Computed values

Si(111), with one H on each top Si atom, then modified (H replaced by I: 2.6 per nm²), recoil ejection of I from the surface, kick along the outward normal to the I atom, which has 1 I-Si bond to the surface and is outermost, 1.15 nm² cell at 0 K; r²SCAN molecular dynamics (remark: not checked against measurements); estimated outward kinetic energy of the ejected I atom after a recoil of 4.287 eV: 0.19 eV; estimated outward kinetic energy of the ejected I atom after a recoil of 4.626 eV: 0.61 eV